Calculated properties

When tetragonal La4PbRh4Si3 (I4mm, No. 107) is calculated with r²SCAN, the density is 7.719 g/cm³, the mean distance to the nearest neighbour is 2.696 Å, the lattice constant a is 6.027 Å, the lattice constant c is 14.91 Å and the mean distance from the La site to its first shell of neighbours is 3.235 Å.
When tetragonal Ni3Ta is calculated with r2SCAN-L, the density of states within about 0.2 eV of the Fermi level is 0.384 states/eV per atom and the mean Fermi velocity is 4.307 10⁵ m/s.
When monoclinic CdPb3S6Sn2 (Pm, No. 6) (under an applied pressure of 1.5 GPa) is calculated with GGA-PBEsol, the theoretical band gap is 0.00 eV.
When orthorhombic As2BaCdSr (Cmc21, No. 36) is calculated with PET-OMat-S (machine-learned potential), the lowest optical phonon at the zone centre (negative if imaginary) is 58.58 cm⁻¹.
When hexagonal GaKSi (P63/mmc, No. 194) is calculated with PET-MAD-S 1.6+D3(BJ) (machine-learned potential), the volume is 26.0 Å³/atom.
We ran vdW-DF3-opt2 on orthorhombic AuB4Ba2Co2Rh (C222, No. 21) and found that its density of states within about 0.2 eV of the Fermi level is 0.430 states/eV per atom.
We ran MACE-MPA-0 (machine-learned potential) on hexagonal CoMoSi (P-62m, No. 189) and found that its shear modulus (Hill average) is 108.7 GPa, its Young's modulus (Hill average) is 286.4 GPa, its elastic constant C11 is 372.7 GPa, its elastic constant C12 is 159.2 GPa, its elastic constant C13 is 238.3 GPa and its elastic constant C33 is 349.8 GPa.
We ran HLE17 on CaMgSi2N4 (I-4) (remark: doubtful) and found that its hole mass (harmonic mean over directions) is 2.536 m_e.